DFT (r2SCAN) predicts that NaTl2AlF6 [Fm-3m] has a volume per atom of 14 Å3/atom.
DFT (PBE) gives ScBeB [P-62m] a mass per unit volume of 3.16 g/cm^3, a formation energy ΔE_cp relative to the most competing phases of 165 meV atom⁻¹, an E_coh of 5.03 eV/atom and a DOS at E_F of 0.06 per eV per atom.